{"compound": "gas-phase reaction SEt → S + Et", "method": "PBE0-D3(BJ)", "S-C bond length to the leaving ligand in the reactant [Å]": 1.788, "sum of Wiberg-Mayer bond orders to the leaving ligand": 1.07, "relaxed force constant (1/compliance constant) of the scissile bond [N/m]": 298, "atoms-in-molecules (AIM) charge on the leaving ligand in the reactant [e]": 0.05, "ΔE_elec for dissociation into unrelaxed fragments [kJ/mol]": 347}